DFT results

formula & space group & measured & functional & E$_{f}$ [eV atom⁻¹] \\
\hline
AgNi$_{2}$TeO$_{6}$ & #1 & - & r²SCAN+U & -1.0 \\
NaSn$_{4}$Se$_{8}$ & #166 & - & r²SCAN+rVV10 & -0.5 \\
ordered Hg$_{0.25}$Zn$_{0.75}$O & #31 & - & r2SCAN & -1.3 \\
Sn$_{2}$Se$_{3}$ & #62 & - & HSE06+D3 & -0.5 \\
Mg$_{4}$MnTe$_{5}$ & #82 & - & r²SCAN+rVV10 & -0.9 \\
TaMo$_{2}$ & #139 & - & r2SCAN & -0.2 \\
Co3AuSb12 & R-3 & - & LDA & -0.2 \\
Ni$_{4}$TiGeO$_{8}$ & #71 & - & r²SCAN+U & -1.8 \\
CdAs2 & I4122 & formation enthalpy -17.5 kJ/mol (tetragonal, 298 K) & r²SCAN+D4 & -0.1 \\
In$_{2}$BiSb & #122 & - & rev-vdW-DF2 & 0.0 \\
KCu$_{4}$Sb$_{2}$ & #166 & - & r2SCAN & -0.2 \\
CdGa4Sb4Se & Imm2 & - & rev-vdW-DF2 & -0.2 \\
MgMn$_{2}$(PO$_{4}$)$_{2}$ & #2 & - & r²SCAN+U & -2.6 \\
fluorite-type PtSn$_{2}$ & - & - & r2SCAN & -0.4 \\
YSc4Se6 & Cmcm & - & r2SCAN & -1.9 \\
NaLa(CO$_{3}$)$_{2}$ & #26 & - & HSE06 & -2.2 \\